Simulation summary

Crystal; Space group; System; Theory; Mean distance to the nearest neighbour [Å]; Distance between the film's outermost nuclei [Å]; Shortest distance between two atoms [Å]
strontium bismuth arsenide SrBiAs; Cmcm; (001) facet, film 4.3 angstroms in thickness; r2SCAN; 2.862; 2.247; 2.369
Ba2MgAs2; Cmc21; (100) surface, 6.8 Å film; HSE06; 2.850; 4.770; 2.547
tantalum nickel germanide Ta₂NiGe; P2₁/m; (010) facet, film 7.2 angstroms in thickness; r2SCAN; 2.431; 6.032; 2.286
yttrium nickel fluoride Y₂NiF₈; C2/m; (110) facet, film 16.5 angstroms in thickness; HSE06; 2.049; 16.32; 1.913
Ca5Ga; P4/mmm; (110) surface, 7.9 Å film; r2SCAN; 3.482; 5.452; 3.142
B₂NP; Pmn2₁; (100) facet, film 10.0 angstroms in thickness; HSE06; 1.624; 9.308; 1.433
TaNbMo2; Cmm2; (010) surface, 6.9 Å film; r2SCAN; 2.717; 4.637; 2.680
Zr2S3; C2/m; (010) surface, 5.4 Å film; r2SCAN; 2.527; 3.728; 2.507
intermetallic AgCu₃Ni₂Sn₂; R3̄m; (112̄0) facet, film 10.7 angstroms in thickness; r2SCAN; 2.520; 9.166; 2.421
Mg4IrPtSi2; P-6m2; (11-20) surface, 4.2 Å film; r2SCAN; 2.545; 2.477; 2.249
intermetallic Ir₃Co₄; P1̄; (001) facet, film 11.6 angstroms in thickness; PBEsol; 2.473; 10.57; 2.371
intermetallic Ru₂PtNiAl₄; R3̄m; (112̄0) facet, film 6.3 angstroms in thickness; r2SCAN; 2.512; 4.361; 2.445